Computed values

spinel nickel germanate(100) slab; r²SCAN; IP 6.51 eV
Hg1 Mg1 Te2(110) slab (I-42d, tetragonal); r²SCAN; IP 5.61 eV
rock-salt CaS (Fm-3m), (100) surface; r²SCAN; IP 5.07 eV
As1 Rb3 S3(100) slab (P2_13, cubic); r²SCAN; IP 3.71 eV
Mn1 Se5 Zn4(010) slab (Cm, monoclinic); r²SCAN; IP 5.88 eV
O3 P4 S6(001) slab (P2_1/m, monoclinic); r2SCAN+D4; IP 7.06 eV
pyrite-type nickel diarsenide(100) slab (Pa-3, cubic), no spin; r²SCAN; IP 4.93 eV
Mg5 S1 Se4(105) slab (Immm, orthorhombic); r²SCAN; IP 5.64 eV
CaO2 (I4/mmm), (001) surface; r²SCAN; IP 5.63 eV
Cl19 Li1 Nb6(001) slab (Pmma, orthorhombic); r2SCAN+rVV10; IP 5.86 eV
As2 Se2 Te1(201) slab (C2/m, monoclinic); r2SCAN+rVV10; IP 5.29 eV
rhodium sesquioxide (Rh2O3) (R-3c, rhombohedral), (01-12) facet; r²SCAN; IP 5.02 eV
BaSeF (Cmce), (311) surface; r2SCAN+rVV10; IP 3.97 eV
Ag1 Al1 S4 Zn2(102) slab (I-42m, tetragonal); r²SCAN; IP 6.07 eV
HgZnS2 (R3m), (11-20) surface; r²SCAN; IP 5.89 eV
Cd1 Mn1 Te3 Zn1(010) slab (Imm2, orthorhombic); r²SCAN; IP 5.62 eV
In2Ge2O7 (Fd-3m), (211) surface; r²SCAN; IP 6.12 eV
As1 Bi1 Ca2 O6(130) slab (Cmc2_1, orthorhombic); r²SCAN; IP 5.19 eV
cesium magnesium trichloride (CsMgCl3) (P6_3/mmc, hexagonal), (10-10) facet; r2SCAN+rVV10; IP 6.50 eV
RbMgI3 (P63/mmc), (10-10) surface; r2SCAN+rVV10; IP 5.59 eV
Rb2 Se4 Te1(110) slab (C2/m, monoclinic); r2SCAN+rVV10; IP 3.80 eV
Cd1 In4 S1 Sb4(11-20) slab (R3m, rhombohedral); r²SCAN; IP 4.91 eV
calcium chromate (CaCrO4) (I4_1/amd, tetragonal), (100) facet, no spin; r²SCAN; IP 7.71 eV
reidite (ZrSiO4) (I41/a), (001) surface; r²SCAN; IP 7.71 eV